Simulation summary

Formula, Symmetry, Theory, E_form [eV atom⁻¹]
ScRh8, I4/mmm, r²SCAN, -0.2
Fr5Sb2Br12, C2/m, r2SCAN+rVV10, -1.3
trigonal RbK2H3, P-3m1, r²SCAN, -0.3
trigonal Na6OTe2, P-3m1, r²SCAN, -1.2
tetragonal Mg3Pd4Si, I4/mmm, r²SCAN, -0.7
monoclinic BaSnGeO5, C2/c, r²SCAN, -2.2
trigonal AcCrPoO6, P-31c, r²SCAN, -2.1
monoclinic LiTl2TiBr6, C2/m, r2SCAN+U+rVV10, -1.3
tetragonal Ag5Al4, I4/mmm, r²SCAN, 0.0
cubic Sr4GeAs4, P-43n, r2SCAN+rVV10, -1.2
cubic Fr4H3F, Pm-3m, r2SCAN+rVV10, -0.9
orthorhombic V5O4(BO3)2, P2_12_12, r2SCAN+U, -2.5
hexagonal LaZnSn, P-6m2, r²SCAN, -0.7
hexagonal AuBi, P6_3/mmc, r2SCAN+rVV10, 0.0
orthorhombic Zr2RhAl, Amm2, r²SCAN, -0.6
hexagonal antiperovskite LiBa3N, -, r2SCAN+rVV10, -0.4